Calculated properties

| Crystal | Case | Functional | Interatomic distance between bonded Ga and As atoms [angstrom] | Ga–O(ads) bond length [angstrom] |
|---|---|---|---|---|
| clean GaAs(110) slab | surface Ga atom (bonded to 3 As, and to O of the adsorbate; 0.5 Å below the adsorbate-free surface's top heavy atom) beside intact adsorbed HCOOH, adsorbate coverage of 0.74 per nm² | r²SCAN+rVV10 | 2.44 | 2.06 |